Calculated properties

| Crystal | Symmetry | System | Functional | Remark | Result |
|---|---|---|---|---|---|
| TaN | P-6m2, no. 187 | Rh_Ta | optB86b-vdW on r2SCAN geometries | not checked against measurements | solution energy of Rh relative to bulk Rh and bulk Ta 3.62 eV |
| silicon-rich a-SiN:H ([H] = 13 at.%, cell composition Si52N56H16) | - | one NH3 molecule, at one cell's lowest site, centred 2.41 Å from the nearest atom of the undisturbed glass, closest contact H to H 2.11 Å | r2SCAN on r2SCAN+rVV10 geometries | not checked against measurements; the glass is a bond-switching model; for the intact gas, which may also react with the glass | solution energy E_sol (gas-phase reference, negative = bound) -0.17 eV |